DFT results

We ran r2SCAN meta-GGA on M-SmTaO4 and found that its density is 8.51 g/cm³ and its energy above competing phases is -65 meV/atom. When it is measured, the density is 8.55 g/cm³ (X-ray diffraction). We ran r2SCAN meta-GGA on SmPaO4 in I41/amd and found that its density is 9.24 g/cm³. We ran r2SCAN meta-GGA on AcIr2As in P6222 and found that its density is 13.70 g/cm³, its energy above competing phases is 83 meV/atom, its cohesive energy is 5.97 eV/atom and its states at Fermi level is 0.32 per eV per atom. When beta-GeSe2 is calculated with optB86b-vdW, the density is 4.39 g/cm³ and the energy above competing phases is -8 meV/atom. In experiments on it, the density is 4.39 g/cm³ (layered, α-GeS2 type).